First-principles data

compound; system; theory; remark; result
amorphous Ga2O3 (a-Ga2O3); "Ga atom (with a share of the trapped electrons; neighbours O at 1.88, 1.89 and 1.93 Å; nearest metal Ga at 2.45 Å; 5.11 Å from the defect) at interstitial H (charge -1; as a hydroxyl; nearest metals Ga at 2.3 Å, Ga at 2.5 Å, Ga at 2.7 Å, Ga at 2.8 Å and Ga at 3.0 Å)"; r²SCAN; "such values missed their lab check; a learned potential made the glass; metals trap two of the electrons; includes a lasting rearrangement of the glass"; "C_Q (e²qQ/h) of ⁷¹Ga -27.3 MHz; electric field gradient asymmetry parameter 0.46"
Ga-Zn-O in the amorphous phase (Ga:Zn at. ratio 5:1); "Ga atom (bonded to 4 O; 3.90 Å from the defect) at an O vacancy (charge 0; the missing O was bonded to 3 Ga; nearest metals Ga at 1.3 Å, Ga at 1.4 Å, Ga at 3.0 Å, Ga at 3.2 Å and Ga at 3.5 Å)"; r²SCAN; "such values missed their lab check; a learned potential made the glass; includes a lasting rearrangement of the glass"; "C_Q (e²qQ/h) of ⁷¹Ga -11.8 MHz; electric field gradient asymmetry parameter 0.74"
In-Ga-O in the amorphous phase (In:Ga at. ratio 1:5); Ga atom (bonded to 4 O at 1.79 to 1.88 Å), defect-free, quenched sample 6; r²SCAN; "such values missed their lab check; a learned potential made the glass"; "C_Q (e²qQ/h) of ⁷¹Ga -14.8 MHz; electric field gradient asymmetry parameter 0.71"
amorphous InGaZnO4; "Ga atom (neighbours O at 1.88, 1.88, 1.92 and 2.03 Å; H at 1.69 Å; nearest metal Ga at 3.01 Å; 1.69 Å from the defect) at an O vacancy holding one H (charge -1; as H on metal; the missing O was bonded to 1 In, 1 Ga and 1 Zn; nearest metals Ga at 1.7 Å, Zn at 1.7 Å, In at 2.4 Å, Ga at 2.6 Å and In at 2.9 Å)"; r²SCAN; "such values missed their lab check; a learned potential made the glass; it may ionize in a larger cell; metals trap two of the electrons, and in HSE06 such forms are almost never as stable as charge +1"; "C_Q (e²qQ/h) of ⁷¹Ga -11.1 MHz; electric field gradient asymmetry parameter 0.86"
amorphous InGaZnO_x (In/Ga/Zn molar ratio 1/4/1); Ga atom (bonded to 6 O at 1.90 to 2.21 Å), defect-free, quenched sample 8; HSE06 on r2SCAN geometries; "such values missed their lab check; a learned potential made the glass"; C_Q (e²qQ/h) of ⁷¹Ga 26.8 MHz
amorphous Ga-Zn oxide (Ga:Zn = 1:1); "Ga atom (bonded to 4 O; 3.99 Å from the defect) at interstitial H (charge +1; as a hydroxyl; nearest metals Ga at 2.4 Å, Zn at 2.6 Å, Zn at 2.6 Å, Ga at 2.6 Å and Zn at 2.7 Å)"; r²SCAN; "such values missed their lab check; a learned potential made the glass"; "C_Q (e²qQ/h) of ⁷¹Ga 22.7 MHz; electric field gradient asymmetry parameter 0.36"
In-Ga-O in the amorphous phase (In:Ga at. ratio 1:1); "Ga atom (bonded to 5 O; to 4 O without the defect; 3.53 Å from the defect) at an O vacancy (charge +2; the missing O was bonded to 1 In and 2 Ga; nearest metals In at 2.4 Å, Ga at 2.9 Å, In at 3.3 Å, Ga at 3.4 Å and Ga at 3.5 Å)"; LAK on r2SCAN geometries; "such values missed their lab check; a learned potential made the glass; includes a lasting rearrangement of the glass"; C_Q (e²qQ/h) of ⁷¹Ga -18.2 MHz
Ga-Zn-O in the amorphous phase (Ga:Zn at. ratio 2:1); "Ga atom (neighbours O at 1.83, 1.85 and 1.86 Å; H at 1.59 Å; nearest metal Ga at 2.87 Å; 1.59 Å from the defect) at an O vacancy holding two H (charge +2; as one H on metal and a hydroxyl; the missing O was bonded to 2 Ga and 1 Zn; nearest metals Ga at 1.7 Å, Zn at 2.0 Å, Ga at 2.5 Å, Zn at 2.9 Å and Ga at 3.1 Å)"; LAK on r2SCAN geometries; "such values missed their lab check; a learned potential made the glass; includes a lasting rearrangement of the glass; the sign means little, as η is near 1"; "C_Q (e²qQ/h) of ⁷¹Ga 9.8 MHz; electric field gradient asymmetry parameter 0.91"
amorphous InGaZnO_x (In/Ga/Zn molar ratio 1/2/1); Ga atom (bonded to 5 O at 1.86 to 2.04 Å), defect-free, quenched sample 8; r²SCAN; "such values missed their lab check; a learned potential made the glass"; "C_Q (e²qQ/h) of ⁷¹Ga 9.2 MHz; electric field gradient asymmetry parameter 0.69"
In-Ga-O in the amorphous phase (In:Ga at. ratio 1:2); Ga atom (bonded to 5 O at 1.86 to 2.07 Å), defect-free, quenched sample 4; HSE06 on r2SCAN geometries; "such values missed their lab check; a learned potential made the glass; the sign means little, as η is near 1"; C_Q (e²qQ/h) of ⁷¹Ga -27.5 MHz